Computed values

PET-OMat-S+D3(BJ) (machine-learned potential) run on t-BaSnF4, 2D sheet, 2 layers finished: cleavage energy E_cl = 0.29 J/m²
r²SCAN+rVV10 run on hexagonal BN [P-6m2, hexagonal], 2D sheet, 3 layers finished: cleavage energy E_cl = 0.41 J/m²